First-principles data

Compound, Space group, System, Functional, Remark, Result
monoclinic HfNb2Sn, "P2_1/m, No. 11", "(100) slab, 4.2 Å thin film", PBEsol+DMFT, -, maximum long-time d-shell magnetic moment in the paramagnetic phase 0.173 μ_B; maximum short-time (τ = 0) d-shell moment 1.787 μ_B; quasi-particle mass in units of the bare band mass 1.077
orthorhombic V3B4, "Immm, No. 71", "(010) slab, 4.5 Å thin film", PBEsol+DMFT, -, maximum long-time d-shell magnetic moment in the paramagnetic phase 0.613 μ_B; maximum short-time (τ = 0) d-shell moment 1.996 μ_B; quasi-particle mass in units of the bare band mass 1.447
hexagonal NiSe, "P6_3/mmc, No. 194", -, PBEsol+DMFT, -, maximum long-time d-shell magnetic moment in the paramagnetic phase 0.175 μ_B; maximum short-time (τ = 0) d-shell moment 1.058 μ_B; quasi-particle mass in units of the bare band mass 1.505
NbCr2Se2S4, Cm, -, PBEsol+DMFT, -, maximum long-time d-shell magnetic moment in the paramagnetic phase 2.793 μ_B; maximum short-time (τ = 0) d-shell moment 3.116 μ_B
rhombohedral Fe3C, "R-3c, No. 167", "C-site N, 1/8 substitution", PBEsol+DMFT, -, maximum long-time d-shell magnetic moment in the paramagnetic phase 1.094 μ_B; maximum short-time (τ = 0) d-shell moment 2.071 μ_B
ilmenite NiTiO3, "R-3, No. 148", "Ti-site Mo, doped with 25% molybdenum", PBEsol+DMFT, not the ground state, maximum long-time d-shell magnetic moment in the paramagnetic phase 1.864 μ_B; maximum short-time (τ = 0) d-shell moment 2.093 μ_B
Sr2CoCuP2, P-6m2, -, PBEsol+DMFT, -, maximum long-time d-shell magnetic moment in the paramagnetic phase 0.980 μ_B; maximum short-time (τ = 0) d-shell moment 1.615 μ_B; quasi-particle mass in units of the bare band mass 2.281
zinc-blende BeS, F-43m, "Mn substituting for Be, 1 in 27", PBEsol+DMFT, -, maximum long-time d-shell magnetic moment in the paramagnetic phase 4.713 μ_B; maximum short-time (τ = 0) d-shell moment 4.744 μ_B
tetragonal HgCr2Se4, "I4_1/amd, No. 141", "Hg-site Ag, 1/4 substitution", PBEsol+DMFT, -, maximum long-time d-shell magnetic moment in the paramagnetic phase 3.264 μ_B; maximum short-time (τ = 0) d-shell moment 3.475 μ_B
ZrNbMn4, P-3m1, -, PBEsol+DMFT, -, maximum long-time d-shell magnetic moment in the paramagnetic phase 2.123 μ_B; maximum short-time (τ = 0) d-shell moment 2.874 μ_B
tetragonal WVO4, "I4_1md, No. 109", "O-site N (next to 2 V and 1 W), doped with 12.5% nitrogen", PBEsol+DMFT, -, maximum long-time d-shell magnetic moment in the paramagnetic phase 0.413 μ_B; maximum short-time (τ = 0) d-shell moment 1.588 μ_B
cubic V6RhGa, "Pm-3, No. 200", "neutral vacancy on the Ga sublattice, 32 atoms/cell", PBEsol+DMFT, -, maximum long-time d-shell magnetic moment in the paramagnetic phase 0.290 μ_B; maximum short-time (τ = 0) d-shell moment 1.932 μ_B
tetragonal Hf2TiSi2, "P4/mbm, No. 127", -, PBEsol+DMFT, -, maximum long-time d-shell magnetic moment in the paramagnetic phase 0.336 μ_B; maximum short-time (τ = 0) d-shell moment 1.641 μ_B; quasi-particle mass in units of the bare band mass 1.163
hexagonal ZrCr3Mo3P4, "P-6m2, No. 187", -, PBEsol+DMFT, -, maximum long-time d-shell magnetic moment in the paramagnetic phase 0.972 μ_B; maximum short-time (τ = 0) d-shell moment 2.191 μ_B; quasi-particle mass in units of the bare band mass 1.810
tetragonal Cr3Al4, "I4/mmm, No. 139", -, PBEsol+DMFT, -, maximum long-time d-shell magnetic moment in the paramagnetic phase 1.848 μ_B; maximum short-time (τ = 0) d-shell moment 2.588 μ_B
cubic V6MnIn, "Pm-3, No. 200", -, PBEsol+DMFT, -, maximum long-time d-shell magnetic moment in the paramagnetic phase 0.371 μ_B; maximum short-time (τ = 0) d-shell moment 2.155 μ_B
CrIrCo2, Cmcm, "(001) surface, 6.0 Å film", PBEsol+DMFT, -, maximum long-time d-shell magnetic moment in the paramagnetic phase 1.211 μ_B; maximum short-time (τ = 0) d-shell moment 2.524 μ_B; quasi-particle mass in units of the bare band mass 1.794
tetragonal BaMn2As2O, "P4/mmm, No. 123", "neutral As-on-Mn antisite, 24 atoms/cell", PBEsol+DMFT, -, maximum long-time d-shell magnetic moment in the paramagnetic phase 3.866 μ_B; maximum short-time (τ = 0) d-shell moment 3.995 μ_B
Mn3Pd12Sb, P4/mmm, "neutral Pd vacancy (site 1 of 5), 32-atom cell", PBEsol+DMFT, -, maximum long-time d-shell magnetic moment in the paramagnetic phase 4.194 μ_B; maximum short-time (τ = 0) d-shell moment 4.272 μ_B
Ti6CuTe2, -, "(10-10) film, about 12 Å thick (on the ordered crystal's own axes), with Zr for the outermost Ti", PBEsol+DMFT, -, maximum long-time d-shell magnetic moment in the paramagnetic phase 0.353 μ_B; maximum short-time (τ = 0) d-shell moment 1.710 μ_B; quasi-particle mass in units of the bare band mass 1.215
TiAu2, I4/mmm, "Pb substituting for Au, 1 in 18", PBEsol+DMFT, -, maximum long-time d-shell magnetic moment in the paramagnetic phase 0.672 μ_B; maximum short-time (τ = 0) d-shell moment 1.745 μ_B
LaCuO3, R-3c, "Ga substituting for Cu, 1 in 8", PBEsol+DMFT, -, maximum long-time d-shell magnetic moment in the paramagnetic phase 0.314 μ_B; maximum short-time (τ = 0) d-shell moment 0.970 μ_B
TiFeCoSn, F-43m, "(110) surface, 6.3 Å film", PBEsol+DMFT, -, maximum long-time d-shell magnetic moment in the paramagnetic phase 1.909 μ_B; maximum short-time (τ = 0) d-shell moment 2.373 μ_B; quasi-particle mass in units of the bare band mass 3.041
CuAl2-type Cr2B, -, "(100) slab, 10.2 Å thin film", PBEsol+DMFT, -, maximum long-time d-shell magnetic moment in the paramagnetic phase 3.811 μ_B; maximum short-time (τ = 0) d-shell moment 4.000 μ_B